compound  space group  case  theory  remark  result
Mo  Im-3m  Al-Ti pair (Al on Mo's site and Ti on Mo's site), 108-site supercell, 3.10 Å apart, on lattice sites 3.15 Å apart, sharing 4 host neighbours  r2SCAN  -  change in the relaxation volume on pairing 0.2 Å³; largest displacement of a host atom 0.04 Å; Bader charge of Al 1.00 e; shortest Al-Mo distance 2.76 Å; displacement of Al off the lattice site 0.01 Å; Bader charge of Ti 1.20 e
Ru(0001) surface with a monolayer of hydrogen adsorbed at fcc hollow sites  -  N atom (in C16H41HfN4, which has no bond to the surface; bonded to 2 C and Hf; one of 3 alike) of reacted Hf(NEt2)4 (turned into C16H41HfN4 (with H from the slab, with no bond to the surface)), coverage 0.63 per nm²  PBEsol ΔSCF on r2SCAN+rVV10 geometries  not checked against measurements; other products may be lower; the hole is probably overscreened in this small cell  core-level N 1s binding-energy shift (relative to N bonded to 2 C and Hf in gaseous Hf(NEt2)4, after adding the adsorbate-free surface's work function) 0.99 eV
bare anatase TiO2(101)  -  surface Ti atom (bonded to 5 O and H, and to C of the adsorbate; 0.7 Å below the adsorbate-free surface's top heavy atom) beside intact adsorbed AlEt3, coverage 0.86 per nm²  r2SCAN ΔSCF on r2SCAN+rVV10 geometries  its lab check passed, but had no case like this; its calibration, in a metal, may not carry over; at best metastable, as a reacted form is lower; less sure, as electrons probably drifted into a level that the hole pulls down; less sure for a transition metal in a compound  core-level Ti 2p3/2 binding energy (from the vacuum level of the adsorbate-free surface, calibrated to one measured line) 463.07 eV
amorphous InGaZnO_x (In/Ga/Zn molar ratio 1/3/6)  -  Zn atom (bonded to 4 O; 3.24 Å from the defect) at an O vacancy (charge 0; the missing O was bonded to 3 In and 1 Zn; nearest metals In at 2.0 Å, Zn at 2.4 Å, In at 2.5 Å, In at 2.5 Å and In at 3.0 Å)  LAK on r2SCAN geometries  such values missed their lab check; a learned potential made the glass; it may ionize in a larger cell  quadrupole coupling C_Q of ⁶⁷Zn 20.8 MHz
wurtzite AlN  -  vacancy-B pair (V$_\text{N}$–B$_\text{Al}$), charge +3, Cs symmetry  r2SCAN  -  mean distance from B to 3 N neighbours (for the defect's B) 1.528 Å; net spin moment 0 μB
Si$_2$N$_2$O  -  O primary knock-on atom (PKA), sinoite structure, axes c < b < a, bonded to 2 Si, 200-atom cell at 0 K, kicked about 3° off [100], 18° from pointing at a bonded neighbour, on a line that passes 0.5 Å from the Si atom 1.6 Å ahead  r2SCAN molecular dynamics  this method missed its lab check in oxides  threshold displacement energy (for any lasting damage) 34.2 eV; threshold displacement energy (for a Frenkel pair, not necessarily of the struck atom) 34.2 eV
wurtzite ZnO  P63mc  Ag on Zn's site next to interstitial Li, in its lowest form at each charge  HSE06  not checked against measurements  lowest principal value of the elastic dipole (positive if it expands the crystal) (charge 0) 9.9 eV; middle principal value of the elastic dipole (positive if it expands the crystal) (charge 0) 10.7 eV; highest principal value of the elastic dipole (positive if it expands the crystal) (charge 0) 11.9 eV
TaN  P-6m2  Y on Ta's site, rich limits set by the pure elements or spontaneous vacancies, ignoring other compounds  PBEsol on r2SCAN geometries  not checked against measurements  solution energy (Ta-rich, Y from bulk Y) 1.55 eV; solution energy (N-rich, Y from bulk Y) -1.11 eV
cyclo-CH$_2$CH$_2$CH$_2$CH$_2$CH$_2$_ads at the Rh(100) surface  -  -  RPBE//rev-vdW-DF2  the same calculation in rev-vdW-DF2 missed its lab check  adsorption energy (negative if bound) 0.30 eV; formation energy (against CH4(g) and H2(g)) 4.41 eV
low quartz (SiO$_2$)  -  Na-S pair (Na$_\text{i}$–S$_\text{O}$), charge 0, spin 1/2, about C1 symmetry, nucleus: S with 2 Si at 2.06 to 2.24 Å and 1 Na at 2.69 Å, part of the defect, 2.24 Å from the atom with the most spin  DD-PBE0 on HSE06 geometries  the isotropic part lacks core polarization  isotropic ³³S hyperfine coupling a 12.2 MHz; axial ³³S hyperfine coupling b (A∥ = a + 2b) 2.75 MHz
gas-phase insertion reaction of SiHCl with SiH$_2$I$_2$ giving SiH$_2$ClSiHI$_2$  -  -  r2SCAN-D4//ωB97X-D3(BJ)  the same calculation in ωB97M-V missed its lab check on activation energies  activation enthalpy at 298 K (from separated reactants, singlet path) -33.0 kJ/mol
hydrolytic Si–N scission mediated by aqueous H$_3$PO$_4$ in a Si(NH$_2$)(OH)$_2$-NH$_2$ cluster representing silicon nitride  -  3 further explicit waters, etchant at 1 mol/L, associative path  r2SCAN-D4/SMD//B3LYP-D4  this method missed its lab check  Gibbs energy of the second transition state relative to the separated reactants (2 H transfers, 25 °C) -30.6 kJ/mol
amorphous Si4O5N2  -  reaction Si-O + HCl → Si-Cl + H-O of one molecule with one Si-O bond, lowest found in a search over such bonds  rev-vdW-DF2 on r2SCAN+rVV10 geometries  barely checked against measurements; a learned potential made the glass; probably about 0.2 eV too low, to judge by coupled cluster on molecules  transition-state energy (relative to the free gas and the empty glass) 0.09 eV
interstitial H in amorphous In-Ga-Zn-O with an In:Ga:Zn atomic ratio of 2:2:1  -  168-atom sample no. 8, Fermi level at the conduction band minimum, against ½H2  r2SCAN  a learned potential made the glass; the activation energy is too high, to judge by measurements  lowest formation energy plus long-range migration barrier (charge +1) -0.05 eV
interstitial Sb in amorphous BN with sp²-hybridized bonding  -  charge -1, mean over cells' lowest sites  r2SCAN  the glass is a bond-switching model; the guest binds to a flaw of the glass in some cells; an electronic state is unsure  Bader charge of Sb 0.32 e; net spin moment 0.0 μB
Al$_3$Hf  No. 139  freestanding (101) thin film (t = 0.45 nm), D022 structure, 5 atomic layers, both faces Al-terminated and cut 0.90 Å above the next Al layer  PBEsol + non-self-consistent spin-orbit coupling on rescaled r2SCAN geometries  -  density of states at the Fermi level 0.553 states/(eV atom)